According to DFT (PBEsol), the NiCu3Al3(11-20) surface (space group R3m, #160) (4.0 Å thick) has a density of states within about 0.2 eV of the Fermi level of 0.627 states/eV per atom.
According to DFT (PBEsol), Ce2YCd9 (space group Immm, #71) (remark: doubtful) has a density of states within about 0.4 eV of the Fermi level of 1.765 states/eV per atom.